First-principles data

crystal, symmetry, theory, cohesive energy by AFQMC [eV per atom], share of the cohesive energy that comes from correlation [%]
MgAs2O6, P-31m, AFQMC on cohesion (with the RPA's size correction), 4.54, 51.4
BaN8Si6, #44, AFQMC on cohesion (with the RPA's size correction), 5.94, 37
ordered Ba0.75Sr0.25O, #221, AFQMC on cohesion (with the RPA's size correction), 5.117, 40
MgO6Sr2Te, #12, AFQMC on cohesion (with the RPA's size correction), 4.966, 42